Computed values

Pt5Ni4 intermetallic [C2/m], (001) surface plane, 7.6-Å-thick slab | r2SCAN+rVV10 | density of states N(E) averaged over approximately E_F ± 0.2 eV 0.997 states/eV per atom | DOS spin polarization near E_F -43.22 % | maximum atom-resolved spin moment 1.060 Bohr magnetons
SrCaAu2Zn2 [P-3m1] | PBEsol | density of states N(E) averaged over approximately E_F ± 0.2 eV 0.588 states/eV per atom